Calculated properties

We ran r2SCAN+rVV10 on a full inhibitor layer of HCOOH (bound by HCOOH + OH* → CHO2* + H2O) on methyl-terminated amorphous SiO₂ with residual OH (2.8 Si-CH₃ and 1.4 OH per nm²), a model of SiOCH (1.45 nm² cell, 1.4 molecules per nm²) (remark: another form might fill its gaps; one patch of a glass that a learned potential made; the full layer is unfavourable at 200 °C and 100 Pa; the slab may have a lower form) and found that its mean length of the O-Si bonds to the surface is 1.68 Å, its mean Bader charge of a molecule's largest adsorbed fragment is -0.86 e and its change in the cell's dipole moment from the uninhibited surface (positive if its positive end points outward) is 0.04 e Å.